{"compound": "TaGe (100)", "space_group": "P2_13", "method": "r²SCAN", "E_surf [J/m²]": 2.01}
{"compound": "Pb2MgWO6", "space_group": "Fm-3m", "method": "r²SCAN", "G-modulus [GPa]": 72, "elastic modulus [GPa]": 185}
{"compound": "Th2TiAl3 (21-31)", "space_group": "R-3m", "method": "r²SCAN", "E_surf [J/m²]": 1.48}
{"compound": "AgCd2AlS4", "space_group": "Pmn2_1", "method": "r2SCAN+rVV10", "G-modulus [GPa]": 18, "elastic modulus [GPa]": 48}
{"compound": "Hf2MoO6", "space_group": "P-1", "method": "the RPA on the volume (on r2SCAN's orbitals)", "RPA equilibrium volume [Å³/atom]": 11.07}
{"compound": "hexagonal FeInO3", "method": "r2SCAN+U", "noncollinear stabilization energy relative to the most stable collinear configuration [meV per magnetic atom]": 12.1, "energy lowering due to spin noncollinearity with the structure frozen [meV per magnetic atom]": 16.2, "energy lowering from the most stable planar or collinear to a non-coplanar spin structure [meV per magnetic atom]": 0.0, "stabilization energy of the most stable spin configuration found, collinear or not, relative to the trial's own configuration [meV per magnetic atom]": 12.1, "relative spin angle θ for the closest neighbors that are not collinear [degrees]": 120, "net magnetisation per magnetic atom with non-collinear spins allowed [μ_B]": 0.00}
{"compound": "Ca5P8", "space_group": "C2/m", "method": "diffusion Monte Carlo on cohesion (with LDA's fixed nodes)", "E_coh (DMC) [eV per atom]": 3.77}
{"compound": "TaNiSi", "space_group": "Pnma", "method": "r²SCAN", "mean atomic volume [Å³/atom]": 13.2}